DFT results

DFT (r2SCAN) predicts that ordered AgGaSe₀.₅S₀.₅Te (No. 5) (+1% (001) biaxial strain) has an E_strain of 1.204 meV per atom and a mean in-plane stress σ∥ (positive = tensile) of 0.729 GPa.

DFT (r2SCAN) gives two-layer pseudowollastonite (CaSiO3) (C2/c) (+2% biaxial strain in the (001) plane, other dimensions held) an E_strain of 5.650 meV per atom and a mean in-plane stress σ∥ (positive = tensile) of 3.275 GPa.

DFT (PBEsol) predicts that Mg₅ZnTe₆ (No. 162) (-2% [0001] uniaxial strain) has an E_strain of 2.601 meV per atom and a σ_uniaxial (tensile > 0) of -1.638 GPa.

r²SCAN+D3(BJ) gives ZrSnPtS6 (P3m1) (+0.75% shear strain between [11-20] and [1-100]) an E_strain of 0.228 meV per atom and a τ of 0.457 GPa.

CHGNet 0.3.0 (machine-learned potential) gives WMoSn (No. 139) (+1% (001) biaxial strain) an E_strain of 1.258 meV per atom and a mean in-plane stress σ∥ (positive = tensile) of 1.051 GPa.

DFT (PBEsol) predicts that Li₃Cl₂At (No. 44) (+2.4% equibiaxial strain in (001), other strain components zero) has an E_strain of 4.029 meV per atom and a mean in-plane stress σ∥ (positive = tensile) of 1.048 GPa.

rigid-ion Morse (force field) predicts that anticotunnite Li₂O (-1.2% (001) biaxial strain) has an E_strain of 1.027 meV per atom and a mean in-plane stress σ∥ (positive = tensile) of -1.828 GPa.

PET-OMat-S (machine-learned potential) predicts that ScIrGa₂ (No. 63) (+3% axial strain along [010] at fixed cross-section) has an E_strain of 8.117 meV per atom and a σ_uniaxial (tensile > 0) of 4.904 GPa.